| compound | symmetry | case | method | remark | E − E<sub>FM</sub> (FM-initialized reference) [meV per Mn atom] |
|---|---|---|---|---|---|
| SrMn<sub>2</sub>BiO<sub>6</sub> | I4mm, #107 | spin polarization neglected | r2SCAN | doubtful: it includes the strain energy of another functional's geometry | 1990 |
| MgPtMnO<sub>4</sub> | Imma, #74 | spin polarization neglected | PBEsol | - | 585.4 |
| Mn<sub>2</sub>Ta<sub>2</sub>O<sub>7</sub> | Fd-3m, #227 | spin polarization neglected | LDA | doubtful: it includes the strain energy of another functional's geometry | 1988 |
| Mn<sub>2</sub>PCl | P3m1, #156 | ferromagnetic (0001) sheets with alternating magnetization | RPBE+U | doubtful: it includes the strain energy of another functional's geometry | 566.3 |